LiCaP (10-10) (P-62m, #189), film thickness 18.0 Å | DFT (PBEsol) | electron affinity (EA) 1.9 eV
wurtzite copper hydride (10-10), film thickness 9.8 Å | DFT (PBE) | electron affinity (EA) 3.8 eV